DFT results

According to optB86b-vdW, MnS₃Zr (P2₁/m) has a DOS within ~0.2 eV of E_F of 0.290 states/eV per atom, a near-E_F spin polarization of 61.06 % and a highest spin magnetic moment among all atomic sites of 4.047 μB.

At the r²SCAN level, a (110)-oriented CuMgPdZr surface (F4̄3m) (9.1 Å film) shows a DOS within ~0.2 eV of E_F of 0.737 states/eV per atom.

At the HSE level, a (100)-oriented Al₂Au₂Sr surface (P4/nmm) (6.7 Å film) (remark: doubtful) shows a DOS within ~0.2 eV of E_F of 0.346 states/eV per atom.

According to GGA-PBEsol, Fe₂GaTi₃ (P4/mmm) has a DOS within ~0.2 eV of E_F of 0.702 states/eV per atom.

At the r2SCAN+D3(BJ) level, a (110)-oriented AuCa₄N₂Sn surface (Amm2) (4.3 Å film) shows a DOS within ~0.2 eV of E_F of 0.449 states/eV per atom.

At the r²SCAN level, the (100) surface of WRhNi6 (I4/mmm) (9.1 Å film) shows a DOS within ~0.2 eV of E_F of 1.082 states/eV per atom, a near-E_F spin polarization of -37.69 % and a highest spin magnetic moment among all atomic sites of 0.676 μB.

According to r2SCAN+SOC, NbIr2Cu (I4/mmm) has a DOS within ~0.2 eV of E_F of 0.550 states/eV per atom and a Fermi velocity averaged over the Fermi surface of 4.776 10⁵ m/s.

According to r²SCAN, OV (P4/nmm) has a DOS within ~0.2 eV of E_F of 0.668 states/eV per atom and a Fermi velocity averaged over the Fermi surface of 3.800 10⁵ m/s.

According to GGA-PBEsol, the (10-10) surface of Pd5Sn (R32) (8.3 Å film) (remark: doubtful) has a DOS within ~0.2 eV of E_F of 1.052 states/eV per atom.

According to GGA-PBEsol, the (001) surface of ScVSb (Pnma) (12.6 Å film) has a DOS within ~0.2 eV of E_F of 0.851 states/eV per atom.

According to HSEsol, a (101̄0)-oriented Au₃Ni₂PdSn₆ surface (P3̄m1) (7.1 Å film) has a DOS within ~0.2 eV of E_F of 0.443 states/eV per atom.

According to GGA-PBEsol, a (010)-oriented Co₂Ge₄Hf₃ surface (C2/m) (7.9 Å film) has a DOS within ~0.2 eV of E_F of 0.709 states/eV per atom, a near-E_F spin polarization of -14.08 % and a highest spin magnetic moment among all atomic sites of 0.683 μB.

At the DFT-LDA level, a (110)-oriented B2 BeCu surface (3.8 Å film) (remark: doubtful) shows a DOS within ~0.2 eV of E_F of 0.465 states/eV per atom.

According to GGA-PBEsol, a (110)-oriented NiPd₅ surface (P4/mmm) (3.8 Å film) (remark: doubtful) has a DOS within ~0.2 eV of E_F of 1.784 states/eV per atom and a near-E_F spin polarization of -33.26 %.

At the HSE level, a (100)-oriented CaIn₇Pd₂ surface (I4/mmm) (9.2 Å film) (remark: doubtful) shows a DOS within ~0.2 eV of E_F of 0.537 states/eV per atom.

At the HSE level, La3RuIn (P63/mmc) shows a DOS within ~0.2 eV of E_F of 0.400 states/eV per atom.

According to r²SCAN, a (100)-oriented CoPTe surface (Pmn2₁) (7.2 Å film) has a DOS within ~0.2 eV of E_F of 0.466 states/eV per atom.

At the r²SCAN level, CuGe₆Y₂ (Amm2) shows a DOS within ~0.2 eV of E_F of 0.205 states/eV per atom.

According to vdW-DF-cx, a (110)-oriented InNb₂Ru₃ surface (P4/mmm) (9.0 Å film) has a DOS within ~0.2 eV of E_F of 0.554 states/eV per atom.

According to GGA-PBEsol, a (101)-oriented Al₄GePt surface (P4/mmm) (3.4 Å film) has a DOS within ~0.2 eV of E_F of 0.294 states/eV per atom.

At the HSE level, a (010)-oriented LaPd₂Sn₂ surface (C2/m) (3.4 Å film) shows a DOS within ~0.2 eV of E_F of 0.691 states/eV per atom.

At the r²SCAN level, a (100)-oriented NiSiV surface (Pnma) (14.8 Å film) (remark: doubtful: the cells may be in different spin or electronic states, so their differences needn't come from the stated change) shows a DOS within ~0.2 eV of E_F of 0.920 states/eV per atom.

According to DFT-LDA, Pt₃Se₅Te (R3) has a DOS within ~0.2 eV of E_F of 0.275 states/eV per atom.

At the HSE level, a (110)-oriented Ni₂ScTi surface (P4/mmm) (8.5 Å film) shows a DOS within ~0.2 eV of E_F of 0.428 states/eV per atom.

At the r²SCAN level, a (112̄0)-oriented CuNiSiSr surface (P6̄m2) (8.1 Å film) shows a DOS within ~0.2 eV of E_F of 0.573 states/eV per atom.

At the HSE level, the (110) surface of MnPt4Ni5 (P4/m) (8.4 Å film) shows a DOS within ~0.2 eV of E_F of 0.279 states/eV per atom.

According to r2SCAN+SOC, a (100)-oriented Pd₂Pt₂Sn surface (C2/m) (9.4 Å film) has a DOS within ~0.2 eV of E_F of 0.670 states/eV per atom.

At the mBEEF level, the (100) surface of SrMgPd (Pnma) (15.0 Å film) (remark: doubtful) shows a DOS within ~0.2 eV of E_F of 0.481 states/eV per atom.

According to HSE, a (0001)-oriented Au surface (R3̄m) (14.3 Å film) has a DOS within ~0.2 eV of E_F of 0.264 states/eV per atom.

According to HSE, a (112̄0)-oriented AuFePt₂ surface (R3̄m) (5.5 Å film) has a DOS within ~0.2 eV of E_F of 0.255 states/eV per atom, a near-E_F spin polarization of -26.14 % and a highest spin magnetic moment among all atomic sites of 3.492 μB.

According to HISS+SOC, the (101) surface of Ca4SnP (P4/mmm) (4.1 Å film) has a DOS within ~0.2 eV of E_F of 0.535 states/eV per atom.

At the BEEF-vdW level, a (110)-oriented Al₂FePd surface (P4/mmm) (6.2 Å film) shows a DOS within ~0.2 eV of E_F of 0.807 states/eV per atom, a near-E_F spin polarization of -43.28 % and a highest spin magnetic moment among all atomic sites of 1.808 μB.